When an O self-interstitial (O_i) in monoclinic NaY(PO4)F (No. 12) is calculated with r2SCAN with HSE06 band edges (remark: further charges may be stable), the zero phonon line (electron capture at charge 0) is 3.84 eV and the relaxation energy (electron capture at charge 0) is 4.18 eV.
We ran HSE06 on a La–Sc defect pair (La_Hf–Sc_Hf) in monoclinic HfO2 (remark: shallow levels aren't counted) and found that its lowest stable charge is -2 e.